Compound, Symmetry, System, Theory, Remark, Mean distance between thermal kinks (estimated at 25 °C for independent kinks) [nm]
cubic copper, Fm-3m, "kink on the close-packed B-type step (triangular microfacet) on the (111) surface, using the kinked (17 19 9) surface without reconstruction, kink separation 11.4 Å, terraces of width 7.3 Å", RPBE on rescaled PBEsol geometries, the same calculation in r2SCAN+rVV10 missed its lab check; not converged with the slab's thickness or the k-mesh, 10